Simulation summary

Q: What does r2SCAN meta-GGA give for a P_Si substitutional defect at the Σ5 (310)[001] symmetric tilt GB in CoSi2 (fluorite) (most stable site, one solute atom per 0.89 nm²)?
A: The smallest P-Co spacing around the P solute is 2.16 Å, the smallest P-Si spacing around the P solute is 2.34 Å, the Bader partial charge of the P impurity atom is -1.25 e and the Voronoi cell volume of the P solute is 14.9 Å³.